Simulation summary

| crystal | symmetry | theory | density of states within about 0.2 eV of the Fermi level [states/eV per atom] | spin polarisation near the Fermi level [%] | largest spin moment on one atom [μB] |
|---|---|---|---|---|---|
| CoNiO6Sc2 | #99 | PBE | 0.331 | -44.12 | 0.616 |